First-principles data

HSE06 on r2SCAN geometries gives an O atom (bonded to 3 In at 2.08 to 2.13 Å) in a-In–Ga–Zn–O with cation ratio In:Ga:Zn = 4:1:1 (quenched sample no. 5, free of defects) (remark: such values missed their lab check; a learned potential made the glass) a quadrupole coupling C_Q of ¹⁷O of 4.75 MHz. r2SCAN meta-GGA gives an O atom (bonded to 1 In, 1 Ga and 2 Zn at 1.94 to 2.17 Å) in a-In–Ga–Zn–O with cation ratio In:Ga:Zn = 2:1:3 (quenched sample no. 4, free of defects) (remark: such values missed their lab check; a learned potential made the glass; the sign means little, as η is near 1) a quadrupole coupling C_Q of ¹⁷O of 1.12 MHz and a field-gradient asymmetry η of 0.95. HSE06 on r2SCAN geometries gives an O atom (bonded to 3 In; 2.73 Å from the defect) at two interstitial H from a split H2 (charge 0; as one H on metal and a hydroxyl; the metals nearest to either H are In at 1.8 Å, Zn at 2.3 Å, In at 2.6 Å, In at 2.8 Å and In at 3.2 Å) in amorphous In-Zn oxide (In:Zn = 5:1) (remark: such values missed their lab check; a learned potential made the glass) a quadrupole coupling C_Q of ¹⁷O of 3.29 MHz. LAK on r2SCAN geometries gives an O atom (bonded to 1 Ga and 2 Zn; to 2 Ga and 1 Zn without the defect; 2.36 Å from the defect) at an O vacancy (charge +2; the missing O was bonded to 2 Ga and 1 Zn; nearest metals Ga at 1.6 Å, Ga at 2.0 Å, Zn at 2.0 Å, Zn at 3.0 Å and Zn at 3.4 Å) in gallium zinc oxide (amorphous, 1 Ga per 1 Zn) (remark: such values missed their lab check; a learned potential made the glass; includes a lasting rearrangement of the glass) a quadrupole coupling C_Q of ¹⁷O of 4.48 MHz. HSE06 on r2SCAN geometries gives an O atom (bonded to 2 In and 2 Zn; 3.71 Å from the defect) at an O vacancy (charge 0; the missing O was bonded to 2 In and 2 Zn; nearest metals Zn at 1.7 Å, In at 1.9 Å, In at 2.3 Å, Zn at 2.3 Å and Zn at 2.9 Å) in indium zinc oxide (amorphous, 1 In per 5 Zn) (remark: such values missed their lab check; a learned potential made the glass; it may ionize in a larger cell) a quadrupole coupling C_Q of ¹⁷O of -2.67 MHz. LAK on r2SCAN geometries gives an O atom (bonded to 2 In and 1 Ga; 2.41 Å from the defect) at an O vacancy with one H 2.7 Å away (charge -1; as H on metal; the missing O was bonded to 1 In and 2 Ga; the metals nearest to the vacant site are Ga at 0.8 Å, In at 2.3 Å, Ga at 2.8 Å, Ga at 3.2 Å and Ga at 3.5 Å) in indium gallium oxide (amorphous, 1 In per 2 Ga) (remark: such values missed their lab check; a learned potential made the glass; metals trap two of the electrons, and in HSE06 such forms are almost never as stable as charge +1) a quadrupole coupling C_Q of ¹⁷O of -3.32 MHz. LAK on r2SCAN geometries predicts that an O atom (bonded to 3 Ga; 2.59 Å from the defect) at an O vacancy holding one H (charge -1; as H on metal; the missing O was bonded to 1 In and 2 Ga; nearest metals Ga at 1.7 Å, In at 1.9 Å, Ga at 2.1 Å, Ga at 3.1 Å and Ga at 3.6 Å) in indium gallium oxide (amorphous, 1 In per 5 Ga) (remark: such values missed their lab check; a learned potential made the glass; metals trap two of the electrons, and in HSE06 such forms are almost never as stable as charge +1) has a quadrupole coupling C_Q of ¹⁷O of 4.75 MHz. r2SCAN meta-GGA predicts that an O atom (bonded to 2 In and 2 Zn; 2.99 Å from the defect) at interstitial H (charge -1; as H on metal; nearest metals Zn at 1.6 Å, Zn at 1.8 Å, Zn at 2.5 Å, In at 2.9 Å and Zn at 3.3 Å) in indium zinc oxide (amorphous, 1 In per 2 Zn) (remark: such values missed their lab check; a learned potential made the glass; usually not the lowest form at this charge) has a quadrupole coupling C_Q of ¹⁷O of 1.45 MHz and a field-gradient asymmetry η of 0.49. HSE06 on r2SCAN geometries gives an O atom (bonded to 1 In and 2 Ga at 1.87 to 2.29 Å) in a-In–Ga–Zn–O with cation ratio In:Ga:Zn = 2:3:1 (quenched sample no. 5, free of defects) (remark: such values missed their lab check; a learned potential made the glass) a quadrupole coupling C_Q of ¹⁷O of 5.89 MHz. r2SCAN meta-GGA predicts that an O atom (bonded to 1 In and 2 Ga at 1.82 to 2.10 Å) in a-In–Ga–Zn–O with cation ratio In:Ga:Zn = 1:2:1 (quenched sample no. 6, free of defects) (remark: such values missed their lab check; a learned potential made the glass) has a quadrupole coupling C_Q of ¹⁷O of 5.59 MHz and a field-gradient asymmetry η of 0.43. HSE06 on r2SCAN geometries gives an O atom (bonded to 2 In and 2 Ga at 1.92 to 2.24 Å) in amorphous In-Ga-Zn oxide (In:Ga:Zn = 3:2:1) (defect-free, quenched sample 7) (remark: such values missed their lab check; a learned potential made the glass) a quadrupole coupling C_Q of ¹⁷O of 3.58 MHz. HSE06 on r2SCAN geometries predicts that an O atom (bonded to 2 In and 1 Zn at 1.98 to 2.12 Å) in a-In–Ga–Zn–O with cation ratio In:Ga:Zn = 2:1:2 (quenched sample no. 7, free of defects) (remark: such values missed their lab check; a learned potential made the glass) has a quadrupole coupling C_Q of ¹⁷O of 3.67 MHz. HSE06 on r2SCAN geometries predicts that an O atom (bonded to 4 In; 2.32 Å from the defect) at an O vacancy with one H 3.6 Å away (charge -1; as H on metal; the missing O was bonded to 3 In and 1 Ga; the metals nearest to the vacant site are Zn at 1.5 Å, Ga at 1.6 Å, In at 2.5 Å, Zn at 2.8 Å and Zn at 3.5 Å) in amorphous In-Ga-Zn oxide (In:Ga:Zn = 3:1:2) (remark: such values missed their lab check; a learned potential made the glass; it may ionize in a larger cell; metals trap two of the electrons, and in HSE06 such forms are almost never as stable as charge +1) has a quadrupole coupling C_Q of ¹⁷O of 1.74 MHz. HSE06 on r2SCAN geometries predicts that an O atom (bonded to 3 Ga at 1.85 to 1.89 Å) (the higher in coupling of 2 such) in amorphous Ga2O3 (quenched sample no. 7, free of defects) (remark: such values missed their lab check; a learned potential made the glass) has a quadrupole coupling C_Q of ¹⁷O of 5.89 MHz. LAK on r2SCAN geometries predicts that an O atom (bonded to 3 Ga and 1 Zn; 3.12 Å from the defect) at an O vacancy holding one H (charge +1; as H on metal; the missing O was bonded to 1 In, 2 Ga and 1 Zn; nearest metals Ga at 1.8 Å, Zn at 2.1 Å, Ga at 2.3 Å, In at 2.4 Å and Ga at 3.5 Å) in a-In–Ga–Zn–O with cation ratio In:Ga:Zn = 1:4:1 (remark: such values missed their lab check; a learned potential made the glass) has a quadrupole coupling C_Q of ¹⁷O of 3.13 MHz. r2SCAN meta-GGA predicts that an O atom (bonded to 1 Ga and 2 Zn at 1.82 to 1.92 Å) in gallium zinc oxide (amorphous, 1 Ga per 2 Zn) (quenched sample no. 4, free of defects) (remark: such values missed their lab check; a learned potential made the glass) has a quadrupole coupling C_Q of ¹⁷O of 5.64 MHz and a field-gradient asymmetry η of 0.27. HSE06 on r2SCAN geometries predicts that an O atom (bonded to 4 In; 3.38 Å from the defect) at interstitial H (charge +1; as a hydroxyl; nearest metals Zn at 2.5 Å, In at 2.5 Å, Ga at 2.7 Å, In at 2.7 Å and In at 2.9 Å) in amorphous In-Ga-Zn oxide (In:Ga:Zn = 2:1:1) (remark: such values missed their lab check; a learned potential made the glass; includes a lasting rearrangement of the glass) has a quadrupole coupling C_Q of ¹⁷O of -2.32 MHz. r2SCAN meta-GGA gives an O atom (bonded to 3 In and 1 Zn at 2.04 to 2.30 Å) in indium zinc oxide (amorphous, 2 In per 1 Zn) (quenched sample no. 4, free of defects) (remark: such values missed their lab check; a learned potential made the glass) a quadrupole coupling C_Q of ¹⁷O of 3.09 MHz and a field-gradient asymmetry η of 0.62. HSE06 on r2SCAN geometries predicts that an O atom (bonded to 2 Ga and 1 Zn; 3.82 Å from the defect) at an O vacancy holding two H (charge 0; as two H on metals; the missing O was bonded to 2 Ga and 1 Zn; nearest metals Ga at 1.7 Å, Ga at 1.9 Å, Zn at 2.0 Å, Zn at 3.0 Å and Ga at 3.1 Å) in gallium zinc oxide (amorphous, 2 Ga per 1 Zn) (remark: such values missed their lab check; a learned potential made the glass) has a quadrupole coupling C_Q of ¹⁷O of 5.68 MHz. r2SCAN meta-GGA predicts that an O atom (bonded to 1 In and 2 Ga at 1.82 to 2.10 Å) in a-In–Ga–Zn–O with cation ratio In:Ga:Zn = 10:1:1 (quenched sample no. 6, free of defects) (remark: such values missed their lab check; a learned potential made the glass) has a quadrupole coupling C_Q of ¹⁷O of 6.52 MHz and a field-gradient asymmetry η of 0.08. HSE06 on r2SCAN geometries predicts that an O atom (bonded to 2 In and 1 Ga; 2.51 Å from the defect) at interstitial H (charge -1; as a hydroxyl; nearest metals In at 2.5 Å, Ga at 2.7 Å, In at 2.8 Å, In at 2.8 Å and In at 3.1 Å) in amorphous In-Ga oxide (In:Ga = 3:1) (remark: such values missed their lab check; a learned potential made the glass; metals trap two of the electrons, and in HSE06 such forms are almost never as stable as charge +1) has a quadrupole coupling C_Q of ¹⁷O of 6.26 MHz. r2SCAN meta-GGA predicts that an O atom (bonded to 2 In and 1 Ga; 2.86 Å from the defect) at interstitial H (charge -1; as a hydroxyl; nearest metals In at 2.5 Å, Ga at 2.6 Å, In at 2.6 Å, In at 2.7 Å and In at 3.3 Å) in indium gallium oxide (amorphous, 2 In per 1 Ga) (remark: such values missed their lab check; a learned potential made the glass; metals trap two of the electrons, and in HSE06 such forms are almost never as stable as charge +1) has a quadrupole coupling C_Q of ¹⁷O of 4.40 MHz and a field-gradient asymmetry η of 0.75. LAK on r2SCAN geometries predicts that an O atom (bonded to 1 In and 2 Ga; 3.96 Å from the defect) at an O vacancy holding two H (charge 0; as two H on metals; the missing O was bonded to 2 In and 1 Ga; nearest metals Ga at 1.7 Å, In at 2.2 Å, In at 2.2 Å, In at 3.6 Å and Ga at 3.7 Å) in indium gallium oxide (amorphous, 1 In per 1 Ga) (remark: such values missed their lab check; a learned potential made the glass) has a quadrupole coupling C_Q of ¹⁷O of 4.62 MHz. HSE06 on r2SCAN geometries gives an O atom (bonded to 1 In and 2 Zn; 3.41 Å from the defect) at interstitial H (charge +1; as a hydroxyl; nearest metals Zn at 2.5 Å, Zn at 2.5 Å, In at 2.7 Å, In at 3.0 Å and In at 3.0 Å) in indium zinc oxide (amorphous, 1 In per 1 Zn) (remark: such values missed their lab check; a learned potential made the glass) a quadrupole coupling C_Q of ¹⁷O of -3.47 MHz. LAK on r2SCAN geometries gives an O atom (bonded to 2 Ga and 2 Zn; 3.87 Å from the defect) at an O vacancy holding one H (charge +1; as H on metal; the missing O was bonded to 1 Ga and 2 Zn; nearest metals Zn at 1.8 Å, Ga at 1.8 Å, Ga at 2.8 Å, Zn at 2.9 Å and Zn at 3.4 Å) in a-In–Ga–Zn–O with cation ratio In:Ga:Zn = 1:3:6 (remark: such values missed their lab check; a learned potential made the glass) a quadrupole coupling C_Q of ¹⁷O of -2.43 MHz. r2SCAN meta-GGA gives an O atom (bonded to 1 Ga and 3 Zn at 1.90 to 2.15 Å) in gallium zinc oxide (amorphous, 1 Ga per 5 Zn) (quenched sample no. 7, free of defects) (remark: such values missed their lab check; a learned potential made the glass; the sign means little, as η is near 1) a quadrupole coupling C_Q of ¹⁷O of 2.83 MHz and a field-gradient asymmetry η of 0.93. LAK on r2SCAN geometries gives an O atom (bonded to 1 In, 1 Ga and 2 Zn; 2.77 Å from the defect) at an O vacancy holding one H (charge +1; as H on metal; the missing O was bonded to 3 Ga; nearest metals Ga at 1.8 Å, Ga at 1.8 Å, Ga at 3.3 Å, Ga at 3.4 Å and Ga at 3.4 Å) in a-In–Ga–Zn–O with cation ratio In:Ga:Zn = 1:3:2 (remark: such values missed their lab check; a learned potential made the glass; the sign means little, as η is near 1) a quadrupole coupling C_Q of ¹⁷O of -2.09 MHz. LAK on r2SCAN geometries gives an O atom (of a hydroxyl; neighbours Zn at 2.01 Å (which has 4 O), Zn at 2.13 Å (4 O), In at 2.28 Å (5 O); H at 1.031 Å; 1.03 Å from the defect) at interstitial H (charge -1; as a hydroxyl; nearest metals Zn at 2.3 Å, In at 2.5 Å, Zn at 2.5 Å, In at 2.7 Å and In at 3.0 Å) in a-In–Ga–Zn–O with cation ratio In:Ga:Zn = 3:1:1 (remark: such values missed their lab check; a learned potential made the glass; metals trap two of the electrons, and in HSE06 such forms are almost never as stable as charge +1) a quadrupole coupling C_Q of ¹⁷O of -2.98 MHz and a field-gradient asymmetry η of 0.60. r2SCAN meta-GGA predicts that an O atom (neighbours Zn at 1.83 Å (which has 3 O), Ga at 1.86 Å (4 O), Ga at 1.91 Å (4 O); 3.4 Å from the defect) at an O vacancy (charge +2; the missing O was bonded to 2 In and 2 Zn; nearest metals Zn at 1.8 Å, In at 2.3 Å, In at 2.3 Å, Zn at 2.8 Å and Ga at 3.3 Å) in amorphous In-Ga-Zn oxide (In:Ga:Zn = 1:1:2) (remark: such values missed their lab check; a learned potential made the glass) has a quadrupole coupling C_Q of ¹⁷O of 3.08 MHz and a field-gradient asymmetry η of 0.43. HSE06 on r2SCAN geometries gives an O atom (bonded to 1 In, 1 Ga and 2 Zn at 1.87 to 2.15 Å) in a-In–Ga–Zn–O with cation ratio In:Ga:Zn = 5:1:6 (quenched sample no. 5, free of defects) (remark: such values missed their lab check; a learned potential made the glass) a quadrupole coupling C_Q of ¹⁷O of 1.79 MHz. HSE06 on r2SCAN geometries gives an O atom (bonded to 4 In at 2.07 to 2.17 Å) in amorphous In2O3 (quenched sample no. 5, free of defects) (remark: such values missed their lab check; a learned potential made the glass) a quadrupole coupling C_Q of ¹⁷O of 2.29 MHz. HSE06 on r2SCAN geometries gives an O atom (bonded to 2 Ga and 1 Zn; 3.07 Å from the defect) at interstitial H (charge -1; as a hydroxyl; nearest metals Ga at 2.4 Å, Ga at 2.5 Å, Ga at 2.5 Å, Ga at 2.7 Å and Ga at 2.9 Å) in gallium zinc oxide (amorphous, 5 Ga per 1 Zn) (remark: such values missed their lab check; a learned potential made the glass; metals trap two of the electrons; includes a lasting rearrangement of the glass) a quadrupole coupling C_Q of ¹⁷O of 5.33 MHz.